| compound | space group | method | E$_{form}$ [eV/atom] |
|---|---|---|---|
| Zn$_3$TeI$_4$ | #119 | r2SCAN+rVV10 | -0.63 |
| GaRhO$_3$ | #194 | r2SCAN meta-GGA | -1.50 |
| AuCd4 | I4/m | r2SCAN+rVV10 | -0.08 |
| thallium gallium diselenide | #140 | r2SCAN meta-GGA | -0.14 |
| CsScTa$_2$S$_6$ | #193 | r2SCAN meta-GGA | -1.51 |
| CsPd$_2$Se$_2$ | #139 | r2SCAN meta-GGA | -0.57 |
| GeAsS$_3$F | #12 | r2SCAN+rVV10 | -0.72 |
| CuMnO2 | C2/m | r2SCAN+U | -1.50 |